First-principles data

We ran DFT (PBEsol) on orthorhombic Rb2CuAuC4 (Pmmm, #47) (at 0.5 GPa) and found that its atomic volume is 24.5 Å³ per atom.
We ran GFN1-xTB (tight binding) on WNbS4 (P-6m2) and found that its atomic volume is 16.8 Å³ per atom.